{"formula": "gas-phase dissociation Ru(C6H6)(cod) → Ru(C6H6) + cod", "case": "cod: 1,5-cyclooctadiene", "xc": "B2GP-PLYP-D3(BJ)//ωB97X-D3(BJ)", "remark": "not checked against measurements", "bond cleavage energy at 0 K [eV]": 4.17}
{"formula": "gas-phase dissociation tBu → Me2C=CH2 + H", "case": "parent molecule: tert-butyl radical", "xc": "ωB97M-V//ωB97X-D3(BJ)", "remark": "not checked against measurements", "bond cleavage energy at 0 K [eV]": 1.52}